* K1 Li4 Na1 Sb2 [No. 166]: r²SCAN+rVV10 net magnetic moment 0.00 μB per atom